Computed values

Compound, Symmetry, Case, Theory, Remark, mh* (harmonic average over directions) [m0]
HfGeO4, P-4m2, at 3 GPa, revTPSS, doubtful, 1.470
Sc4Al3N7, R-3m, "-4.5% biaxial strain parallel to (0001), zero out-of-plane strain", GGA-PBEsol, doubtful: the gap is so narrow that the bands may be inverted, 0.524
HfZrO4, Cmmm, +0.5% biaxial strain in the (001) plane, GGA-PBEsol, -, 2.055
Sc2InAl2N5, R-3m, -, GGA-PBE, -, 0.637